Computed values

At the DFT (r2SCAN) level, an O atom (bonded to 1 In, 1 Ga and 1 Zn; 2.18 Å from the defect) at interstitial H (charge +1; as a hydroxyl; nearest metals Zn at 2.5 Å, In at 2.7 Å, Zn at 2.7 Å, In at 2.8 Å and Ga at 3.1 Å) in amorphous In-Ga-Zn oxide (In:Ga:Zn = 2:3:1) (remark: not checked against measurements; a learned potential made the glass; includes a lasting rearrangement of the glass; without the cell's charged background, about 0.2 eV higher per unit of positive charge; with the core hole its sign may differ) shows a ΔE_B(O 1s, initial state) with respect to the pristine-film O average of -0.08 eV and an initial-state ΔBE(O 1s) vs. the same atom without the defect of 0.15 eV.

According to LAK with a full core hole on r2SCAN geometries, an O atom (of a hydroxyl; neighbours Ga at 1.89 Å (which has 4 O), Zn at 2.03 Å (4 O), Zn at 2.13 Å (5 O); H at 1.018 Å; 1.02 Å from the defect) at interstitial H (charge +1; as a hydroxyl; nearest metals Ga at 2.2 Å, Zn at 2.4 Å, Zn at 2.4 Å, Zn at 2.5 Å and In at 2.7 Å) in a-InGaZnO₄ (cooling rate 3 K/ps) (smeared by 1 eV, energy axis anchored to the peak position measured for ZnO) (remark: such values missed their lab check; a learned potential made the glass) has an onset energy of the oxygen K-edge NEXAFS spectrum at the 0.25 Mb level of 534.14 eV, a centroid energy of the O K-edge absorption spectrum between 528 and 548 eV of 540.03 eV and an O K-edge absorption peak energy (single peak) of 539.4 eV.

According to transition-state theory on RPBE with r2SCAN+rVV10's prefactor, a single Pt adatom at a close-packed step of Pt(100) (remark: the same calculation in r2SCAN+rVV10 missed its lab check on barriers) has an on-terrace surface-diffusion hopping rate per path at 25 °C of 0.00037 s⁻¹, an on-terrace surface-diffusion hopping rate per path at 100 °C of 0.54 s⁻¹, an on-terrace surface-diffusion hopping rate per path at 250 °C of 2200 s⁻¹ and an on-terrace surface-diffusion hopping rate per path at 400 °C of 220000 s⁻¹.

At the DFT (PBEsol) level, perovskite NaTaO3 ((111) film at -2% biaxial strain, space group P21/c, pseudocubic axes a ≤ b ≤ c, single domain at 0 K and fixed strain) (remark: the same calculation in r2SCAN+rVV10 missed its lab check; the soft mode is very sensitive to the pseudopotentials) shows a smallest principal component of the static permittivity tensor of 90.2, a median eigenvalue of the static permittivity tensor ε_s of 96.1 and a maximum principal static relative permittivity of 149.

At the RPBE ΔSCF on r2SCAN+rVV10 geometries level, a C atom (bonded to 3 H and Al; one of 2 alike) of intact adsorbed AlMe2Cl on NH/TiN(111) (1 ML, bulk-continuation N sites) (surface coverage 1.08 nm⁻²) (remark: its lab check passed, but had no case like this; an idealized termination; a bond of the surface opens; the hole is probably overscreened in this small cell) shows a C 1s BE (vs. E_F, one-point calibration to experiment) of 283.58 eV.

According to hybrid DFT (HSE06), Ag at the Mg position (Ag_Mg) in MgO (space group Fm3̄m, #225) (charge 0, spin 1/2, about D4h symmetry, nucleus: O with 5 Mg at 1.99 to 2.12 Å and 1 Ag at 2.26 Å, 2.26 Å from the atom with the most spin, mean of 4 alike) has a site-projected net spin of p character (PAW sphere) of 0.037 electrons.

According to r2SCAN+rVV10, the band of the bend of OH bonded to Si (the lower in wavenumber of 2 such; one mode per cell) at the reacting site after the step Al-O-H* + Hf(NMe2)4 → Al-O-Hf(NMe2)3* + HNMe2 (earlier: AlMe3 monomer binds at O-H and loses Me as CH4, then H2O replaces the grafted group's Me with OH, releasing CH4 (twice)) on (101) surface of α-cristobalite SiO₂ with 4.9 Q³ silanols/nm² (1.6 nm² per periodic cell) (remark: not checked against measurements; the product may have lower forms) has an out-of-plane IR intensity per cell of 13 km/mol.

At the ωB97M-V/C-PCM//B3LYP-D4 level, the HF-induced splitting of the Si–N bond in a water-solvated silicon nitride cluster (Si(NH₂)₃-NH₂) (6 additional explicit H₂O, etchant at 1 mol L⁻¹, associative reaction path) (remark: this method missed its lab check; the change with temperature is unreliable; ωB97M-V's Si-N barriers are far below those from measured etch rates) shows a log10 of the Eyring rate constant per bond (s⁻¹) at 80 °C and 1 M etchant of 6.6.